At the r2SCAN+rVV10 level, a Hf0.5Zr0.5O2(001) thin-film capacitor (polar Pca21 phase, SrO-terminated SrVO3(001) electrodes, short-circuited) (8 cation planes thick, ordered alloy, cubic perovskite SrVO3 strained to fit the film, abrupt single-domain model, polarization counted from cubic fluorite, at the interface that the polarization points toward) (remark: not checked against measurements; the electrode is strained by up to 6.8%) shows a number of contacts from film Hf to electrode O, normalized by interface area of 3.8 per nm², a minimum distance between Hf in the film and O in the electrode of 2.04 angstrom, an average Hf(film)–O(electrode) bond length of 2.04 angstrom, a number of contacts from film Zr to electrode O, normalized by interface area of 3.8 per nm², a minimum distance between Zr in the film and O in the electrode of 2.06 angstrom and an average Zr(film)–O(electrode) bond length of 2.06 angstrom.